{"compound": "monoclinic ZrO2", "space_group": "P21/c", "system": "Mo on Zr's site, charge +1, spin 1/2, about C1 symmetry, nucleus: Zr with 7 O at 2.05 to 2.27 Å, 3.43 Å from the atom with the most spin", "method": "r2SCAN on HSE06 geometries", "remark": "not checked against measurements", "C_Q(⁹¹Zr) [MHz]": -26.5}